First-principles data

V6PtGa (Pm-3, No. 200)
functional: r2SCAN
V 3d orbital occupancy per atom: 4.0
centre of gravity of the occupied V 3d states with respect to the Fermi energy: -1.66 eV
Pt 5d orbital occupancy per atom: 8.7
centre of gravity of the occupied Pt 5d states with respect to the Fermi energy: -4.93 eV
Ga 4s orbital occupancy per atom: 1.2
centre of gravity of the occupied Ga 4s states with respect to the Fermi energy: -7.49 eV

Co2GaGe2 (P-3m1, No. 164)
functional: r2SCAN
computed energy gap: 0.00 eV

Al2(CN2)3 (R-3c, No. 167)
functional: GW (G0W0@r2SCAN)
computed energy gap: 5.55 eV

PbBi2NpO8 (Cmmm, No. 65)
functional: r2SCAN
formation energy per atom: -1.68 eV atom⁻¹

CuTaF6 (I4/m, No. 87)
functional: r2SCAN shifted to the HSE06 gap
n∞: 1.68
high-frequency dielectric constant ε∞: 2.81
optical constant n at 589 nm: 1.82
optical anisotropy Δn in the long-wavelength limit: 0.070
birefringence value (Δn) at λ = 589 nm: 0.151
Abbe number: 3.7

TaRuRhGe (I-4m2, No. 119)
functional: r2SCAN
absolute value of the nuclear quadrupole coupling constant of germanium: 16.3 MHz
highest Ge NQR frequency: 2.71 MHz

CsCu2IBrCl (P2_1/m, No. 11)
functional: r2SCAN+rVV10
formation energy per atom: -0.98 eV atom⁻¹

La4CuAu3 (Pmm2)
functional: r2SCAN
shear modulus G: 15.2 GPa
Young's modulus E: 42.4 GPa
Poisson's ratio σ: 0.39
theoretical density: 9.24 g/cm3
bulk modulus of elasticity: 65.0 GPa
universal anisotropy index (5G_V/GR + KV/KR − 6): 2.7

TiCoAl2 (Cmcm, No. 63)
functional: r2SCAN
intraband plasma frequency: 3.64 eV
rms band velocity at the Fermi level: 3.67 ×10⁵ m/s
λ × ρ0: 14.6 ×10⁻¹⁶ Ω m²
ħω_p,min: 2.84 eV
ωp,max: 4.08 eV
ρ0λ along the best axis: 11.9 ×10⁻¹⁶ Ω m²

La3Rh3Ga8 (C2/m, No. 12)
functional: r2SCAN
interband contribution to ε2 at 3 eV: 14
interband contribution to ε2 at 5 eV: 9.0

Mg8PtAu2 (C2/m, No. 12)
functional: r2SCAN
worst-axis resistivity scaling figure of merit ρ0 × λ: 15.7 ×10⁻¹⁶ Ω m²

Tl3OsBr7 (P1, No. 1)
functional: r2SCAN+rVV10
formation energy per atom: -0.61 eV atom⁻¹

HfAu6Zn6 (P6/mmm, No. 191)
functional: r2SCAN
5d-projected local density of states at the Fermi level per eV per hafnium atom: 0.73
5d-projected local density of states at the Fermi level per eV per gold atom: 0.053
3d-projected local density of states at the Fermi level per eV per zinc atom: 0.004

Mg3Rh2Ag (P4/mmm)
functional: r2SCAN
incompressibility: 103 GPa

Na4NpO5 (I4/m)
functional: r2SCAN+U
net magnetic moment μ: 0.00 Bohr magnetons per atom

RhIr3 (Cmmm, No. 65)
functional: r2SCAN
avg. Bader charge (Rh): 0.15 e
avg. Bader charge (Ir): -0.05 e

Tb4OsCl4 (C2/c, No. 15), recoil-free γ-ray resonance absorption by osmium-189
functional: r2SCAN+rVV10
Os isomer shift relative to a ¹⁸⁹Ir source: -1.59 mm/s

K4AgF5 (I4/m, No. 87)
functional: HSE06
computed energy gap: 4.79 eV

ordered PdGe0.75Si0.25 (Pm, No. 6)
functional: r2SCAN
interband contribution to ε2 at 3 eV: 15
interband contribution to ε2 at 5 eV: 9.2

NaMnCrCl6 (P-31c, No. 163)
functional: HSE06
computed energy gap: 3.32 eV

Sc4SiAsS2 (P2/m, No. 10)
functional: r2SCAN
mean Bader basin volume V_Bader of Sc: 11.0 Å³
mean Bader basin volume V_Bader of Si: 28.8 Å³
mean Bader basin volume V_Bader of As: 28.8 Å³
mean Bader basin volume V_Bader of S: 26.1 Å³

Ca3In2(SeO3)6 (R-3c, No. 167)
functional: r2SCAN
mh (∥ ab): 48 mₑ
mh* along c: 14 mₑ

BaAu2P4 (Fddd, No. 70)
functional: r2SCAN
mean Bader basin volume V_Bader of Ba: 26.8 Å³
mean Bader basin volume V_Bader of Au: 26.2 Å³
mean Bader basin volume V_Bader of P: 21.0 Å³

(H3O)2HfF6 (C2/c, No. 15)
functional: r2SCAN+rVV10
hull distance: 0.0 meV atom⁻¹
E_coh per atom: 4.42 eV atom⁻¹
theoretical density: 4.10 g/cm3
heat of formation with spin-orbit effects included: -2.300 eV atom⁻¹